First-principles data

formula & symmetry & method & permittivity at 633 nm (ε1) & permittivity at 633 nm (ε2) \\
\hline
GaIrFeMn & F-43m & r²SCAN & 6.3 & 22 \\
Nd2Ni12P7 & P-6 & r²SCAN & -0.51 & 15 \\
Ir₃Ru₂La₂B₄ & Fmmm & r²SCAN & 9.1 & 18 \\
AgRh₂Gd₃ & P4/mmm & r²SCAN & -3.1 & 13 \\
LaMgAg2 & Amm2 & r²SCAN & -8.9 & 13 \\
Al₅La₄Sr & P4/mmm & r²SCAN & -4.4 & 23 \\
Sr2InSi2 & P4/mbm & r²SCAN & 4.8 & 18 \\
SnIn₃Ba₂ & Pmm2 & r²SCAN & -3.0 & 18 \\
CaPdGaGe2 & I-4m2 & r²SCAN & 2.2 & 19 \\
Ba2PtSn6 & P-3m1 & r²SCAN & -1.9 & 20 \\
Ca3Ag2Ge4 & C2/m & r²SCAN & 3.5 & 13 \\
SnAg₂Rb₃Cl₉ & P-3m1 & r2SCAN+rVV10 & 3.5 & 1.1 \\